First-principles data

* scandium gallium silicide Sc4Ga3Si [Pmm2, #25], ion: Ga, by: vacancy, directions: 1: a learned potential (on structures that it relaxed and DFT didn't) migration barrier for Ga by vacancies along the easiest path, by a learned potential 0.30 eV
* V8C7 [P4332]: PBEsol shear modulus 196 GPa, Young's modulus 473 GPa
* Ti-Zn-Sn compound Ti6ZnSn [Pm-3, #200]: r2SCAN formation energy -0.2 eV/atom
* cesium sodium antimonide Cs2NaSb [P63/mmc, #194]: r2SCAN+rVV10 volume 44 Å³/atom
* Mn-Fe compound Mn7Fe [Fm-3m, #225], (100) surface plane, slab: large: r2SCAN adsorption energy of N by r2SCAN -2.14 eV
* HoPt7 [Fm-3m], (111) surface: r2SCAN (remark: on the HoPt3 side of (111), next to Ho and Pt) barrier to splitting adsorbed N2 in r2SCAN 2.88 eV, barrier to splitting gaseous N2 in r2SCAN 2.52 eV, energy of N2's fragments side by side in r2SCAN 2.33 eV, transition-state energy for splitting N2 in r2SCAN 2.522 eV
* CdZn4Se4S [Imm2], Bi on Se's site: r2SCAN, against HSE06's band edges defect's donor level, below the conduction-band bottom 1.59 eV, defect's acceptor level, above the valence-band top 1.26 eV, defect's deepest level, from the nearer band edge 1.04 eV
* gadolinium indium tantalum oxide Gd3InTa12O36 [Cm, #8]: HSE06 calculated band gap with spin-orbit coupling 4.75 eV